Computed values

According to optB88-vdW, Nb6CuAsP (P-6) (+2.4% biaxial strain in the (0001) plane) has a calculated electronic band gap of 0.0 eV.
At the r²SCAN level, Zr₂TiV₂N₅ (R3m) shows a calculated electronic band gap of 0.0 eV.
According to HSE06, NiCoW₂Si₂ (R3̄m) (using the Ta₂CoNiSi₂ cell parameters) has a calculated electronic band gap of 0.0 eV.
According to TASK, C7H8Cl2O4 (C2) (at 4 GPa) has a calculated electronic band gap of 4.3 eV.
According to r²SCAN, Sr3MoO6 (P21/c) (-1% biaxial strain in the (100) plane) has a calculated electronic band gap of 2.7 eV.
At the PBEsol level, AuLi₂Sb (F4̄3m) shows a calculated electronic band gap of 0.0 eV.
According to PBEsol, MnCuNaSe₂ (Cm) ((001)-plane biaxial strain: +1.6%, cell clamped out of plane) has a calculated electronic band gap of 0.6 eV.
According to optPBE-vdW, CrMnSe4 (C2/m) has a calculated electronic band gap of 0.0 eV.